Calculated properties

We ran RPBE on rescaled rev-vdW-DF2 geometries on O at a subsurface interstitial site of Al-terminated RuAl(100) (the most weakly bound atom of an adsorbed layer of 5.6 O atoms/nm² (4 per cell), with the others left on the surface, most stable site 2.15 to 4.3 Å deep) (remark: the same calculation in rev-vdW-DF2 missed its lab check on pure metals) and found that its ΔE relative to on-surface O is 2.74 eV.
When HfO2/GaN(0001) interface with a nearby oxygen vacancy (1.9 Å into the amorphous HfO2 from interface 2, the N face, (000-1), of GaN against HfO2, at a site bonded to 2 Hf) is calculated with TASK (remark: one site in one model; one charge is only metastable; the glass itself may hold the carrier; the same calculation in HSE06 missed its lab check), the thermodynamic charge transition level ε(-1/-2) referenced to the GaN valence band maximum is 3.58 eV.